Task: estimate the ωB97X-D3(BJ) result for the gas-phase abstraction reaction of CoCl₂ with CH₃ to give CoCl and CH₃Cl.
Answer: Co-Cl distance (reacting bond in the first reactant) 2.09 Å, Co-Cl Mayer bond order (reacting bond in the first reactant) 1.13 and Hirshfeld charge on the Co in the first reactant 0.44 e

Task: estimate the ωB97X-D3(BJ) result for the pre-reactive complex for the protonolysis reaction CoCl₂ + HI → CoClI + HCl in the gas phase (quartet).
Answer: Co-Cl distance (bond that the reaction breaks) 2.15 Å, Co-Cl Mayer bond order (bond that the reaction breaks) 0.98, H-I distance (bond that the reaction breaks) 1.61 Å, H-I Mayer bond order (bond that the reaction breaks) 0.96, Co-I distance (bond that the reaction forms) 2.71 Å and Co-I Mayer bond order (bond that the reaction forms) 0.45

Task: estimate the ωB97X-D3(BJ) result for the ligand redistribution CoCl₂(g) + BH₃(g) → CoHCl(g) + BH₂Cl(g).
Answer: Co-Cl distance (reacting bond in the first reactant) 2.09 Å, Co-Cl Mayer bond order (reacting bond in the first reactant) 1.13, Hirshfeld charge on the Co in the first reactant 0.44 e, B-H distance (reacting bond in the second reactant) 1.20 Å, B-H Mayer bond order (reacting bond in the second reactant) 0.98 and Hirshfeld charge on the B in the second reactant 0.18 e

Q: What does ωB97X-D3(BJ) give for gaseous CoCl(tmeda)⁺ (quartet, cation of: chloro(tetramethylethylenediamine)cobalt)?
A: The Co-Cl distance is 2.099 Å, the shortest Co-N distance (center to ligand) is 2.043 Å, the longest Co-N distance (center to ligand) is 2.048 Å, the smallest Cl-Co-N angle is 135 degrees, the largest Cl-Co-N angle is 136 degrees and the N-Co-N angle is 89 degrees.